Cd₂ZnS₂Te in P3m1, no. 156, +0.75% strain applied along the [11̄00] axis; PBEsol; strain energy: 0.110 meV atom⁻¹; uniaxial normal stress (compression negative): 0.307 GPa
ordered CuInTe₁.₅S₀.₅ in C2, no. 5, +2.4% strain applied along the [001] axis; PBEsol; strain energy: 1.838 meV atom⁻¹; uniaxial normal stress (compression negative): 0.955 GPa
L12 TiPd₃, +2.4% biaxial strain in (111), no Poisson relaxation; LDA; strain energy: 25.32 meV atom⁻¹; mean in-plane stress (negative in compression): 11.21 GPa
Mg2SiGeO6 in P1, +1.5% uniaxial strain along [001]; rigid-ion Morse (force field) (remark: doubtful: it relaxed to a cell whose proportions differ from the given one's by over 8%); strain energy: 1.014 meV atom⁻¹; uniaxial normal stress (compression negative): 2.085 GPa